Task: estimate the ωB97M-V//r2SCAN+rVV10 result for the ligand transfer F* + GeCl4 → Cl* + GeFCl3, which hands Cl to a top Sc atom (originally bonded to 5 F) on fivefold site of ScF$_3$(100) (1.62 nm² cell) (remark: r2SCAN+rVV10 missed its lab check on barriers).
Answer: forward activation barrier starting from the adsorbed reactant 0.56 eV, transition state energy with respect to the separated reactants -0.28 eV, barrier for the reverse step, starting from the adsorbed products 0.25 eV and overall energy barrier, desorption included (largest energy rise from any state to any later state) 0.92 eV

Q: What does rev-vdW-DF2//r2SCAN+rVV10 give for the etch step (*O)Si(OH)3 + H2O(g) + H2O(g) → *OH + H2O(g) + Si(OH)4(g) (H2O breaking the last Si-O back bond, with a second H2O as the proton's relay; once the site has reacted with 1 H2O) on a-SiO$_2$ with 4.1 OH/nm² (at a site where one Si atom starts bonded to O at 1.61, O at 1.62, O at 1.63, O at 1.64 Å, 1.45 nm² cell) (remark: r2SCAN+rVV10 missed its lab check on barriers; a higher saddle may lie on the way; one patch of a glass that a learned potential made; one site of one small amorphous model; the surface is metastable, as it has a lower form)?
A: The forward activation barrier starting from the adsorbed reactant is 1.76 eV, the transition state energy with respect to the separated reactants is 0.49 eV, the barrier for the reverse step, starting from the adsorbed products is 1.42 eV and the overall energy barrier, desorption included (largest energy rise from any state to any later state) is 1.96 eV.

Task: estimate the rev-vdW-DF2//r2SCAN+rVV10 result for the reaction I* + H* → HI(g) (recombinative desorption) at the two atoms of one dimer (Si-I and Si-H) on Si(001) 2x1 (rest of the surface covered with Cl) (2.36 nm² cell) (remark: r2SCAN+rVV10 missed its lab check on barriers; the saddle may be that of another motion).
Answer: activation energy E$_a$ 2.19 eV, ΔE‡_rev (adsorbed products → TS) 0.12 eV and overall activation energy (maximum energy increase from any state to any later state, including desorption) 2.88 eV

Q: What does r2SCAN+rVV10 give for the reaction CH3* + H* → CH2* + H2(g) (elimination from an adsorbed fragment; the group's H leaves with the other site's H) at two neighbouring top atoms (In-CH3 and In-H) on otherwise H-covered InN(0001) (H on three top atoms in four, 1.30 nm² cell) (remark: not checked against measurements)?
A: The barrier height is 2.16 eV and the ΔE‡_rev (adsorbed products) is 0.71 eV.

Task: estimate the r2SCAN+rVV10 result for the reaction ZrCl4 → ZrCl3* + Cl* (dissociative adsorption) on bare β-Si3N4(0001) (1.50 nm² cell) (remark: this method missed its lab check on barriers; a higher saddle may lie on the way; other bonds change too).
Answer: E(TS) − E(adsorbed reactants) 2.20 eV, TS energy relative to isolated reactants -3.76 eV and reverse barrier height 2.20 eV

Task: estimate the rev-vdW-DF2 on r2SCAN+rVV10 geometries result for the reaction Ca-O + NH3 → Ca-NH2 + H-O of one molecule with one Ca-O bond in CaMgSi$_2$O$_6$ glass (at one 2.31 Å bond picked for a low transition state and for a low product, with the attacked Ca bonded to 6 O, and the leaving O to 1 Si and 2 Ca at angles of 108° and 132° to the bond) (remark: barely checked against measurements; a learned potential made the glass; other bonds change too; probably about 0.2 eV too low, to judge by coupled cluster on molecules; the search is unsure in glasses with a metal; includes the molecule's move from another atom, where it may react more easily; the attacked bond doesn't fully break).
Answer: reaction barrier measured from the molecule's most stable state beside the bond 1.10 eV

Task: estimate the rev-vdW-DF2//r2SCAN+rVV10 result for the reaction NMe2* → NMe* + CH3* (ligand's decomposition on a metal; following HNMe2 → NMe2* + H) on bare Rh(111) (0.99 nm² cell) (remark: not checked against measurements; its electronic state is in doubt; r2SCAN+rVV10's magnetism here may be an artefact).
Answer: barrier height 1.53 eV and reverse reaction barrier 1.65 eV

Task: estimate the rev-vdW-DF2 on r2SCAN+rVV10 geometries result for the reaction Se-Se + HCl → Se-Cl + H-Se of one molecule with one Se-Se bond in As$_2$Se$_3$ glass (at the bond with the lowest transition state found) (remark: barely checked against measurements; a learned potential made the glass; probably about 0.2 eV too low, to judge by coupled cluster on molecules).
Answer: reaction barrier measured from the molecule's most stable state beside the bond 0.38 eV